With RPBE//rev-vdW-DF2, we obtain for the reaction H2* → 2 H* on Ru(10-15) precovered with 11.8 O per nm² (1.35 nm² cell) (remark: the search may have missed a lower arrangement of the layer; no saddle, and the path may rise further) an energy of the highest point on the proposed reaction path with respect to the isolated adsorbed products of 0.07 eV and a highest energy on the proposed pathway, relative to the vapour-phase reactant of 0.27 eV.